Simulation summary

Nb8CN3 in P-3m1, neutral antisite C on the N sublattice (CN) (site 2 of 2), 48-atom supercell by r2SCAN -> electronic DOS in a window of about ±0.4 eV centered on the Fermi energy 0.413 states/eV per atom
PdNi2S4 in I41/amd, Co substituting for Ni, 1 in 8 by PBEsol -> electronic DOS in a window of about ±0.4 eV centered on the Fermi energy 0.507 states/eV per atom
Au7Ag3 in C2/m, Cd substituting for Ag (next to 2 Ag and 10 Au), 16.7% Cd by PBEsol (remark: doubtful: the k-mesh, or the interpolation on it, may be too coarse) -> electronic DOS in a window of about ±0.4 eV centered on the Fermi energy 0.262 states/eV per atom
TaW3Se6Te2 in P3m1, Sb atom occupying a Te lattice site (SbTe) (next to 3 Ta), 1/6 substitution by TASK -> electronic DOS in a window of about ±0.4 eV centered on the Fermi energy 0.201 states/eV per atom
Zr3AlC2 MAX phase, Mg atom occupying a Zr lattice site (MgZr) (6-fold site), 1/24 substitution by r2SCAN+SOC -> electronic DOS in a window of about ±0.4 eV centered on the Fermi energy 0.272 states/eV per atom
Zr7In in Fm-3m, neutral Zr interstitial (Zr_i), 32-atom supercell by PBEsol -> electronic DOS in a window of about ±0.4 eV centered on the Fermi energy 1.237 states/eV per atom
MgRh2Pt in P4/mmm, neutral Pt vacancy (VPt), 32-atom supercell by PBEsol -> electronic DOS in a window of about ±0.4 eV centered on the Fermi energy 0.955 states/eV per atom
Y3Cu2Ga7 in R-3m by optB88-vdW -> electronic DOS in a window of about ±0.4 eV centered on the Fermi energy 0.347 states/eV per atom
Heusler MnCo2Ge, As atom occupying a Mn lattice site (AsMn), 12.5% As doping by PBEsol -> electronic DOS in a window of about ±0.4 eV centered on the Fermi energy 0.419 states/eV per atom, spin polarization near EF 42.32 %, net magnetic moment of the simulation cell (spin only) 38 μ_B, maximum atom-resolved spin moment 3.090 μ_B
Ti3Ir in Fm-3m, neutral Ti vacancy (next to 8 Ti), 32-atom cell by HSE06 -> electronic DOS in a window of about ±0.4 eV centered on the Fermi energy 1.091 states/eV per atom
W3Mo4 in I4/mmm, neutral Mo vacancy (VMo) (site 2 of 2), 35-atom supercell by r2SCAN -> electronic DOS in a window of about ±0.4 eV centered on the Fermi energy 0.534 states/eV per atom
Zr2MgTi5Ru4 in I4mm, close pair by HSE06 -> electronic DOS in a window of about ±0.4 eV centered on the Fermi energy 0.485 states/eV per atom